[PBE] ScAlO3 (I4/mcm) (remark: doubtful): hole effective mass (harmonic mean over directions) = 1.102 mₑ
[rSCAN] marshite (CuI): hole effective mass (harmonic mean over directions) = 0.504 mₑ [experiment: hole mass = 1.4 m_e (from emission band temperature shift, exciton-electron collision emission)]
[AM05] HfSi₂O₆ (C222) (remark: doubtful): hole effective mass (harmonic mean over directions) = 1.963 mₑ
[PBE] HfNiSi (F-43m): hole effective mass (harmonic mean over directions) = 0.666 mₑ, VRH shear modulus G = 86.04 GPa, isotropic Young's modulus in the Voigt–Reuss–Hill (VRH) scheme = 216.7 GPa, elastic modulus C11 = 262.5 GPa, elastic modulus C12 = 94.06 GPa
[PBEsol] Ba₂SrTi₃O₉ (Pm), +2.4% biaxial strain parallel to (001) (remark: doubtful): hole effective mass (harmonic mean over directions) = 1.198 mₑ
[rVV10] InSbSe₃ (R3m), -1.5% biaxial strain parallel to (0001): hole effective mass (harmonic mean over directions) = 0.374 mₑ, strain energy E_s = 3.419 meV atom⁻¹, average of the two in-plane principal stresses (tension taken as positive) = -1.360 GPa
[PBEsol] RbSrBr₂I (P4/mmm): hole effective mass (harmonic mean over directions) = 1.559 mₑ
[PBEsol] GeSiO4 (Cmmm), +1.6% uniaxial strain along [100], other dimensions held: hole effective mass (harmonic mean over directions) = 1.276 mₑ, strain energy E_s = 3.397 meV atom⁻¹, σ (uniaxial, tension positive) = 8.370 GPa
[PBE] cubic CaZrO₃ (remark: doubtful): hole effective mass (harmonic mean over directions) = 1.304 mₑ
[r2SCAN] SnHgZnTe₃ (Cm): hole effective mass (harmonic mean over directions) = 0.552 mₑ
[vdW-DF-cx] ScN (P63/mmc), +2.25% shear strain between [0001] and [1-100]: hole effective mass (harmonic mean over directions) = 0.333 mₑ, strain energy E_s = 2.750 meV atom⁻¹, shear stress τ = 2.975 GPa
[PBEsol+U] cubic BaTiO₃ (Pm3̄m), under uniaxial strain of +1% in the [001] direction (remark: doubtful): hole effective mass (harmonic mean over directions) = 1.066 mₑ